At the HSE06 level, tetragonal WO3 (P4/ncc) (-0.75% uniaxial strain along [001]) (remark: doubtful) shows a reflectance at 589 nm of 21.62 % and an extinction coefficient at 589 nm of 0.001. According to PBEsol, Cr4Mo3 (C2/m) has a reflectance at 589 nm of 63.53 %, a refractive index at 589 nm of 3.803 and a refractive index at 193 nm of 0.838. At the PBEsol level, Na$_2$Li$_2$TiS$_2$O$_2$ (No. 12) (at p = 8 GPa) shows a reflectance at 589 nm of 24.91 %, a refractive index at 589 nm of 2.758, an extinction coefficient at 589 nm of 0.754, a refractive index at 193 nm of 1.932 and an extinction coefficient at 193 nm of 1.217. At the PBEsol level, β-AgGaO$_2$ (shear strain of +5.4% between the [001] and [010] directions) shows a reflectance at 589 nm of 15.77 %, a refractive index at 589 nm of 2.230, an extinction coefficient at 589 nm of 0.396, a refractive index at 193 nm of 1.919 and an extinction coefficient at 193 nm of 0.734. According to PBEsol, Fe$_2$Rh$_3$Ge (No. 164) (constrained to the Fe$_2$Co$_3$Ge lattice) has a reflectance at 589 nm of 56.09 %, a refractive index at 589 nm of 3.385, an extinction coefficient at 589 nm of 3.407, a refractive index at 193 nm of 1.561 and an extinction coefficient at 193 nm of 1.841. According to r2SCAN, NbMo$_2$CrN$_4$ (No. 156) (constrained to the HfMo$_2$CrN$_4$ lattice) has a reflectance at 589 nm of 59.08 %, a refractive index at 589 nm of 2.628, an extinction coefficient at 589 nm of 3.539, a refractive index at 193 nm of 2.333 and an extinction coefficient at 193 nm of 1.669. According to M05, Cd5HgSTe5 (Pmm2) has a reflectance at 589 nm of 21.42 %, a refractive index at 589 nm of 2.723, an extinction coefficient at 589 nm of 0.006, a refractive index at 193 nm of 2.649 and an extinction coefficient at 193 nm of 2.287. According to HSE06, BaYbCu$_2$Se$_2$F$_2$ (No. 99) (constrained to the BaEuCu$_2$Se$_2$F$_2$ lattice) has a reflectance at 589 nm of 20.44 %, a refractive index at 589 nm of 2.650, an extinction coefficient at 589 nm of 0.000, a refractive index at 193 nm of 2.174 and an extinction coefficient at 193 nm of 1.229.